Calculated properties

| Compound | Symmetry | System | Functional | Remark | Result |
|---|---|---|---|---|---|
| elemental silicon (Si) | - | Au_Si-N_Si pair, charge -1, Cs symmetry, local vibrational mode: the highest of 2 | RPBE at r2SCAN's lattice | - | harmonic vibrational frequency (64-site supercell, single k-point) 628 1/cm |
| tungsten silicide (WSi2) | I4/mmm | free-standing [100] nanowire (d = 0.46 nm), modeled as a periodic W2Si2 cell of 4 atoms | RPBE on rescaled r2SCAN geometries | the relaxation wasn't fully converged; functionals differ widely on its moments | maximum magnetic moment per atomic site 0.07 μB; minimum atomic magnetic moment m_min (negative when opposite to the largest moment) 0.00 μB; signed sum of atomic magnetic moments in the 4-atom cell 0.14 μB |
| amorphous In-Ga-Zn oxide (In:Ga:Zn = 2:1:1) | - | H atom (neighbours Ga at 1.71 Å (which has 3 O), In at 1.96 Å (5 O); nearest O at 2.74 and 2.80 Å) at an O vacancy holding one H (charge +1; as H on metal; the missing O was bonded to 3 In and 1 Ga; nearest metals In at 2.0 Å, Ga at 2.0 Å, In at 2.7 Å, In at 3.3 Å and Ga at 3.6 Å) | HSE06 on r2SCAN geometries | such values missed their lab check, which had only other elements; a learned potential made the glass | ²H C_Q 0.053 MHz; quadrupolar asymmetry 0.43 |
| bulk ScF3 crystal | Pm-3m | etch reaction ScF3(s) + pyridine(g) → ScF3(py)(g) (py = pyridine) | r2SCAN+rVV10 | - | overall reaction energy per removed atom 2.15 eV |
| amorphous MoO3 with 4.1 OH per nm² (a model of molybdenum's native oxide) | - | bis(acetylacetonato)dicarbonylruthenium adsorbed, 1.46 nm² cell, gas at 10 Pa | transition-state theory on optB88-vdW//r2SCAN+rVV10 | not checked against measurements; one patch of a glass that a learned potential made | log10 of the equilibrium fractional coverage of the molecular (non-dissociated) precursor state at 250 °C, ignoring its reactions -3.5 |
| gaseous GaH3(CO) | - | name: carbonyltrihydridogallium | ωB97M-V//ωB97X-D3(BJ) | - | C 2p character of the excess-electron orbital in the relaxed anion 53 %; O 2p character of the excess-electron orbital in the relaxed anion 24 %; H 1s character of the excess-electron orbital in the relaxed anion 7 %; fraction of the excess-electron orbital not spanned by the occupied free-atom shells at the anion equilibrium geometry 9 %; root-mean-square (RMS) radius of the orbital occupied by the extra electron in the geometry-optimized anion 1.8 Å |
| hydrogenated a-SiCN containing 39 atom % H (Si36N22C28H54 supercell) | - | reaction Si-C + HBr → Si-Br + H-C of one molecule with one Si-C bond, one bond picked for low TS energy, initial length 1.92 Å, attacked Si coordination: 2 N + 2 C, leaving C coordination: 1 H + 3 Si (93°, 102°, 146° to the bond), values at the TS | r2SCAN+rVV10 | the glass is a bond-switching model; the highest of 2 saddles | Bader charge on the attacked Si atom 2.88 e; QTAIM charge of the leaving C atom -2.01 e; Bader charge q of the Br from the incoming molecule -0.48 e; Bader effective charge of the H atom that undergoes transfer 0.27 e |
| an isolated pair of neutral S and Tc atoms | - | lowest electronic state found, relative to the separate atoms | scalar-relativistic MP2 | not checked against measurements | interatomic potential at 0.3 Å 4940.5 eV; interatomic potential at 0.35 Å 3445.0 eV; interatomic potential at 0.4 Å 2436.3 eV; interatomic potential at 0.45 Å 1733.8 eV; interatomic potential at 0.5 Å 1267.5 eV; interatomic potential at 0.6 Å 729.3 eV |
| isolated system of one neutral oxygen atom and one neutral iodine atom | - | state: lowest found, energy reference: free atoms | scalar-relativistic LDA | not checked against measurements | interatomic potential at 0.2 Å 7789.4 eV; interatomic potential at 0.25 Å 4798.5 eV; interatomic potential at 0.3 Å 3158.8 eV; interatomic potential at 0.35 Å 2198.8 eV; interatomic potential at 0.4 Å 1582.4 eV; interatomic potential at 0.45 Å 1152.8 eV |
| Ir (fcc) sigma-3 (112)[1-10] symmetric tilt grain boundary containing S | - | 0.72 nm² per solute atom | r²SCAN | not checked against measurements | surface segregation energy from a substitutional site in bulk Ir, solute left at its as-cleaved site (negative if bound) -3.71 eV |
| the gas-phase abstraction Ir(EtCp)(cod) + CH3 → Ir(cyclo[C(CH2CH2)CHCHCHCH])(cod) + CH4 | - | cod: 1,5-cyclooctadiene | ωB97X-D3(BJ) | - | Δ_rS(298 K, 1 bar) -1.2 J/(mol K); ΔZPE of reaction 0.3 kJ mol⁻¹ |
| aqueous cleavage of the Si-C bond of Si(OH)3-CH=CH2 (a cluster model of a low-k film, as made or after a plasma) by HF2⁻ | - | explicit solvation by 3 further H2O, 1 mol dm⁻³ etchant, by an associative mechanism | ωB97M-V/SMD//B3LYP-D4 | this method missed its lab check | relative Gibbs energy of the pre-reactive complex (25 °C, separated reactants as zero) 9.0 kJ mol⁻¹; first transition-state free energy referenced to the reactants at infinite separation (silicon–fluorine bond formation, 25 °C) 56.4 kJ mol⁻¹; G_rel of the intermediate (adduct, 25 °C, separated reactants as reference) 32.1 kJ mol⁻¹; G(TS2) − ΣG(isolated reactants) for Si–C bond breaking with H transfer at 25 °C 119.8 kJ mol⁻¹; ΔG(separated reactants → product complex) at 25 °C -91.4 kJ mol⁻¹ |
| monoclinic hafnium(IV) oxide | P21/c | Ti_i, M_tot = 1 μ_B at q = +1, M_tot = 0 μ_B at q = 0 | r²SCAN | the spin is unsure | ΔQ (+1/0) 2.14 amu^½ Å; largest shift in atomic position between the relaxed +1 and 0 charge states 0.12 Å |
| polar tetragonal (P4mm) BaTiO3(001) slab between the (001) faces of two short-circuited palladium electrodes | - | 17 cation planes thick, ending in TiO2, fcc Pd strained to fit the film, abrupt single-domain model | RPBE on r2SCAN+rVV10 geometries | the same calculation in r2SCAN+rVV10 missed its lab check; carriers spilled into the film in r2SCAN+rVV10, so barriers and fields reflect a pinned band edge, not the interface; includes any change in the interface's bonding | change in electron Schottky barrier height on polarization reversal (P away from minus toward the electrode) 0.58 eV |
| In/Nb co-doped orthorhombic Pbcn HfO2 with 6.25% In and 6.25% Nb on the cation sites | - | unstressed, disorder represented by a single Hf28In2Nb2O64 quasirandom cell | r2SCAN+rVV10 | - | effective coordination number of indium 5.9; mean bond distance of In to its bonded neighbours 2.149 Å; effective coordination number of hafnium 5.8; mean bond distance of Hf to its bonded neighbours 2.079 Å; effective coordination number of niobium 5.6; mean bond distance of Nb to its bonded neighbours 1.984 Å |
| rhenium (Re) | P63/mmc | substitutional Zr solute on the Re site at the (0001) deformation fault (I2) | r²SCAN | not checked against measurements | E_seg at the site nearest the fault plane, negative for binding -0.758 eV |